Hf3Zr3CoBi2 (P-62m) by TPSS (remark: doubtful: it includes the strain energy of another functional's geometry) -> ΔHf -0.38 eV/atom